DFT results

(010)-oriented monoclinic Au4 Sb2 Sr3 surface in #12, Au4 Sb2 Sr3 termination above Au4 Sb2 Sr3 by r2SCAN+rVV10 → surface energy 0.97 J/m2
(131)-oriented monoclinic Sc6 Si1 Te5 surface in #12, Sc termination above Sc4SiTe5 by r2SCAN → surface energy 0.51 J/m2
C6H8MnO4 in C2/c, (11-1) surface, ending in H over H and MnHO by r2SCAN+rVV10 → surface energy 0.37 J/m2
Ti3VN4 in Cmmm, (201) surface, ending in Ti3VN4 over Ti3VN4 by r2SCAN → surface energy 1.49 J/m2
(010)-oriented monoclinic Bi3 In1 Se8 Sn2 surface in #12, Bi3 In1 Se8 Sn2 termination above Bi3 In1 Se8 Sn2 by r2SCAN+rVV10 → surface energy 0.53 J/m2
(110)-oriented cubic Cr1 Rh3 surface in #221, half a plane of Rh termination above CrRh by r2SCAN → surface energy 2.54 J/m2
(001)-oriented monoclinic Ni5 Pt2 surface in #12, Ni termination above Ni and Pt by r2SCAN → surface energy 2.43 J/m2
(010)-oriented orthorhombic Cu2 O5 Sr2 surface in #55, O termination above Sr by r2SCAN → surface energy 1.00 J/m2
DyMoB4 in Pbam, (010) surface, ending in B over B and Dy by r2SCAN → surface energy 2.83 J/m2
(100)-oriented cubic Cd1 Ni4 Tm1 surface in #216, half a plane of Cd termination above 2 Ni by r2SCAN → surface energy 1.98 J/m2
(101)-oriented orthorhombic B4 Fe1 surface in #58, B termination above B and Fe by r2SCAN → surface energy 1.81 J/m2
(010)-oriented orthorhombic Ga1 Sc1 Sr2 Te5 surface in #36, half a plane of Te termination above Te by r2SCAN+rVV10 → surface energy 0.46 J/m2